{"compound": "ZnEt2 adsorbed on amorphous HfO2 with 6.7 F per nm²", "system": "coverage 0.84 per nm², intact", "method": "r2SCAN+rVV10", "remark": "one small patch, and a learned potential made the glass; the surface is metastable, as it has a lower form; a bond of the surface opens", "shortest Zn_ads–Hf_surf bond distance [angstrom]": 2.94, "shortest C_ads–Hf_surf bond distance [angstrom]": 2.59, "shortest H_ads–Hf_surf bond distance [angstrom]": 2.28, "largest change in Zn-C bond length on adsorption [angstrom]": 0.067}
{"compound": "(010) facet of YF3", "system": "reaction Y* + 3 F* + 3 Al(CH3)3(g) → Y vacancy + Y(CH3)3(g) + 3 AlF(CH3)2(g) at a top Y atom (originally bonded to 8 F), 1.66 nm² cell", "method": "rev-vdW-DF2//r2SCAN+rVV10", "remark": "r2SCAN+rVV10 missed its lab check on which materials etch", "overall reaction energy per atom removed [eV]": 7.41}
{"compound": "thermal ALD of TiSi2 on Si-terminated C54 TiSi2(111) using Ti(CH3CH(CH3)O)4 followed by SiH2I2", "system": "doses: 10 Pa for 2 s then 100 Pa for 10 s, with 5 s purges", "method": "a mean-field microkinetic model on r2SCAN+rVV10//rev-vdW-DF2 (worse than guessing on published processes)", "remark": "this model missed its lab check; the model has no sink for the precursor's carbon, so any that stays limits growth; saturation is unsure, as dense layers rebuild the surface; no growth of TiSi2, with solid SiC favoured; that may be false, as this functional puts deposition too far uphill", "net growth per cycle of silicon at a deposition temperature of 200 °C [atoms/nm²]": 0.00, "net growth per cycle of titanium at a deposition temperature of 200 °C [atoms/nm²]": 0.00, "net growth per cycle of silicon at a deposition temperature of 300 °C [atoms/nm²]": 0.00, "net growth per cycle of titanium at a deposition temperature of 300 °C [atoms/nm²]": 0.00, "net growth per cycle of silicon at a deposition temperature of 400 °C [atoms/nm²]": 0.00, "net growth per cycle of titanium at a deposition temperature of 400 °C [atoms/nm²]": 0.00}
{"compound": "a-InGaZnO4 obtained at a quenching rate of 3 K ps⁻¹", "system": "O atom (bonded to 1 In and 2 Ga; 3.89 Å from the defect) at an O vacancy holding one H (charge -1; as H on metal; the missing O was bonded to 1 In, 1 Ga and 2 Zn; nearest metals Zn at 1.6 Å, Zn at 1.9 Å, Ga at 2.2 Å, In at 2.6 Å and Ga at 3.0 Å)", "method": "r2SCAN", "remark": "not checked against measurements; a learned potential made the glass; metals trap two of the electrons, and in HSE06 such forms are almost never as stable as charge +1; without the cell's charged background, about 0.2 eV higher per unit of positive charge; with the core hole its sign may differ", "O 1s binding energy shift in the initial-state approximation, relative to the O mean in the pristine film [eV]": -0.52, "defect-induced initial-state shift in the O 1s binding energy of the same atom [eV]": -0.27}